Calculated properties

compound & theory & remark & result \\
\hline
a single B adatom on Cu(111) & transition-state theory on PBEsol with r²SCAN+rVV10's prefactor & the same calculation in r2SCAN+rVV10 missed its lab check on barriers; only a scale, as the barrier is under 3 kT & hopping rate per path in the easiest direction at 25 °C 8.1e+11 s⁻¹; hopping rate per path in the easiest direction at 100 °C 1.3e+12 s⁻¹; hopping rate per path in the easiest direction at 250 °C 2.2e+12 s⁻¹; hopping rate per path in the easiest direction at 400 °C 2.9e+12 s⁻¹ \\
a single Ru adatom on one layer of pseudomorphic Pd on Ru(0001) & transition-state theory on r²SCAN+rVV10 & not checked against measurements; the added element's arrangement is assumed; only a scale, as the barrier is under 3 kT & hopping rate per path in the easiest direction at 250 °C 1.9e+11 s⁻¹; hopping rate per path in the easiest direction at 400 °C 3.1e+11 s⁻¹ \\